Computed values

At the LAK on r²SCAN geometries level, a Ga atom (bonded to 4 O; 3.33 Å from the defect) at interstitial H (charge -1; as a hydroxyl; nearest metals Zn at 2.3 Å, Zn at 2.4 Å, Zn at 2.5 Å, Ga at 2.5 Å and Zn at 2.7 Å) in amorphous Ga-Zn oxide (Ga:Zn = 1:5) (remark: such values missed their lab check; a learned potential made the glass; metals trap two of the electrons, and in HSE06 such forms are almost never as stable as charge +1; includes a lasting rearrangement of the glass) shows a quadrupole coupling C_Q of ⁷¹Ga of -16.5 MHz. According to PBEsol on rescaled r²SCAN geometries, an interstitial Cl atom in cubic trinickel silicide in Pm-3m (lowest-energy site, Cl referenced to gas-phase Cl2) (remark: not checked against measurements; the small cell strains the interstitial, raising its energy) has a solution energy (without zero-point energy) of 6.20 eV and a solution energy (with zero-point energy from r2SCAN) of 6.25 eV.